We ran LDA on the (110) surface of SnSiO4 (space group I41/amd) (7.0 Å film) and found that its ionization potential is 8.24 eV. We ran PBEsol on Ga incorporated on the Au sublattice in B20 AuBe (site fraction 1/16) and found that its lattice constant a is 4.657 Å, its mean distance from the doped site to its 7 nearest neighbours is 2.610 Å and its change in volume per atom is -0.212 %. We ran PBEsol on MoWN<sub>2</sub> (space group P3m1) and found that its lattice constant a is 2.836 Å and its lattice constant c is 11.41 Å. When MgCdZn2O4 (space group I-42m) is calculated with WC, the volume is 12.9 Å³ per atom.